{"formula": "Al3O3N (amorphous)", "case": "one Ne atom, at one cell's bottleneck, in a ring of 5 Al, 1 N and 4 O atoms, centred 1.07 Å from the nearest atom of the undisturbed glass, closest contact Ne to Al 2.10 Å", "xc": "rev-vdW-DF2 on r²SCAN+rVV10 geometries", "remark": "not checked against measurements; a learned potential made the glass; bonds of the glass change", "permeation activation energy EP (maximum along the most favorable pathway through the glass, measured from the free gas) [eV]": 3.31, "diffusion activation energy ED (maximum along the most favourable pathway through the glass, measured from the most stable site) [eV]": 2.52}
{"formula": "amorphous Si40O70 cell representing SiOₓ at x = 1.75", "case": "one He atom", "xc": "rev-vdW-DF2 on r²SCAN+rVV10 geometries", "remark": "not checked against measurements; the glass is a bond-switching model", "median of ETS − E_gas for permeation over 5 cells (TS: highest point of the easiest path through the glass, gas: free-gas reference state) [eV]": 0.26}
{"formula": "Ta3N5 (amorphous)", "case": "one H2 molecule", "xc": "r²SCAN on r²SCAN+rVV10 geometries", "remark": "not checked against measurements; a learned potential made the glass; for the intact gas, which may also react with the glass; may be too low, as a cell with no path isn't counted", "median of ETS − E_gas for permeation over 2 cells (TS: highest point of the easiest path through the glass, gas: free-gas reference state) [eV]": 1.87, "energy barrier for diffusion along the easiest path through the glass (highest point minus lowest-energy site, median of 2 supercells) [eV]": 1.74}
{"formula": "MgSiO3 (amorphous)", "case": "one Ar atom", "xc": "r²SCAN+rVV10", "remark": "not checked against measurements; a learned potential made the glass; in some cells a lower path may be missing, or one of the path's saddles is unconfirmed, so the barrier may be too low", "median of ETS − E_gas for permeation over 5 cells (TS: highest point of the easiest path through the glass, gas: free-gas reference state) [eV]": 3.40, "permeation activation energy EP including zero-point energy (highest point of the easiest path across the glass, gas-phase reference, 5-cell median) [eV]": 3.43, "energy barrier for diffusion along the easiest path through the glass (highest point minus lowest-energy site, median of 5 supercells) [eV]": 2.80, "E_diff incl. ZPE (top of easiest path through the glass vs. lowest site, median of 5 cells) [eV]": 2.81}
{"formula": "amorphous Y2Si2O7", "case": "one H2O molecule, at one cell's bottleneck, centred 1.81 Å from the nearest atom of the undisturbed glass, closest contact H to O 1.35 Å", "xc": "PBE0-D3(BJ) on r²SCAN+rVV10 geometries", "remark": "not checked against measurements; a learned potential made the glass; bonds of the glass change; for the intact gas, which may also react with the glass; the gas reacts beyond the saddle; a lower path may be missing", "permeation activation energy EP (maximum along the most favorable pathway through the glass, measured from the free gas) [eV]": 1.85, "diffusion activation energy ED (maximum along the most favourable pathway through the glass, measured from the most stable site) [eV]": 2.72}
{"formula": "TiSi2O6 (amorphous)", "case": "one triplet O2 molecule, at one cell's bottleneck, in a ring of 2 Ti, 4 Si and 6 O atoms, centred 1.97 Å from the nearest atom of the undisturbed glass, closest contact O to O 2.52 Å", "xc": "rev-vdW-DF2 on r²SCAN+rVV10 geometries", "remark": "not checked against measurements; a learned potential made the glass; the search can miss sites where the gas takes an electron or reacts", "permeation activation energy EP (maximum along the most favorable pathway through the glass, measured from the free gas) [eV]": 0.85, "diffusion activation energy ED (maximum along the most favourable pathway through the glass, measured from the most stable site) [eV]": 1.09}
{"formula": "normal-density amorphous SiO2 generated by bond switching", "case": "one Xe atom, at one cell's bottleneck, in a ring of 7 Si and 7 O atoms, centred 2.19 Å from the nearest atom of the undisturbed glass, closest contact Xe to O 2.77 Å", "xc": "rev-vdW-DF2 on r²SCAN+rVV10 geometries", "remark": "not checked against measurements; the glass is a bond-switching model", "permeation activation energy EP (maximum along the most favorable pathway through the glass, measured from the free gas) [eV]": 3.22, "diffusion activation energy ED (maximum along the most favourable pathway through the glass, measured from the most stable site) [eV]": 3.51}
{"formula": "CaMgSi2O6 (amorphous)", "case": "one He atom, at one cell's bottleneck, in a ring of 3 Ca, 1 Mg, 2 Si and 6 O atoms, centred 1.56 Å from the nearest atom of the undisturbed glass, closest contact He to O 2.15 Å", "xc": "r²SCAN on r²SCAN+rVV10 geometries", "remark": "not checked against measurements; a learned potential made the glass; bonds of the glass change", "permeation activation energy EP (maximum along the most favorable pathway through the glass, measured from the free gas) [eV]": 0.92, "diffusion activation energy ED (maximum along the most favourable pathway through the glass, measured from the most stable site) [eV]": 0.92}